M-type gadolinium orthotantalate, 300 K by r2SCAN => lattice thermal conductivity (a) 6.2 W/(m K), lattice thermal conductivity (b) 4.3 W/(m K), lattice thermal conductivity (c) 6.3 W/(m K)